First-principles data

r2SCAN+D3(BJ) run on InAlS2Se (space group Cmc21), -1.5% biaxial strain in the (010) plane finished: volume per atom = 22.9 A^3/atom
GW (G₀W₀@PBEsol) run on Sr₂Al₂O₅ (space group Immm) finished: theoretical direct band gap = 4.335 eV
PBEsol run on Fe2PtPd (space group Pmmm) finished: DOS near E_F (about ±0.2 eV) = 0.641 states/eV per atom, Fermi-surface average of v_F = 4.494 10⁵ m/s, spin polarisation in the vicinity of the Fermi level = -44.67 %, highest spin moment of any atom = 2.871 μ_B, orbital magnetic moment μ_L of the most magnetic species = 0.062 μ_B
r²SCAN run on LuV₄Cu₃O₁₂ (space group Im3̄) finished: DOS near E_F (about ±0.4 eV) = 0.340 states/eV per atom, spin polarisation in the vicinity of the Fermi level = 98.65 %, highest spin moment of any atom = 0.920 μ_B
OFR2 run on Al₅N₃PAs (space group R3m) finished: DOS near E_F (about ±0.2 eV) = 0.108 states/eV per atom
HSE06 run on ordered Cd₀.₂₅Mg₀.₇₅Se₀.₅Te₀.₅ (space group R3m), at 2 GPa finished: theoretical direct band gap = 2.239 eV
r²SCAN run on MoAg (space group R3̄m) finished: DOS near E_F (about ±0.2 eV) = 0.741 states/eV per atom, Fermi-surface average of v_F = 6.153 10⁵ m/s
rVV10 run on ordered HgSnSe₁.₅Te₀.₅ (space group Amm2) finished: E_form = -0.16 eV/atom